Simulation summary

Task: estimate the PBEsol result for RbAgY2F8 in P21/m (2 + 2 superlattice).
Answer: mean distance from Rb to its 6 nearest neighbours 2.722 Å and mean distance from Ag to its 6 nearest neighbours 2.535 Å